- N-on-O substitutional defect near the amorphous HfO2/amorphous InGa3Zn2O8 heterointerface, 1.1 Å from interface 1 in a-HfO2, coordinated by 3 Hf: r2SCAN meta-GGA (remark: one site in one model; a metastable level in HSE06; the same calculation in HSE06 missed its lab check) Et − Ev (0/-1), a-InGa3Zn2O8 1.28 eV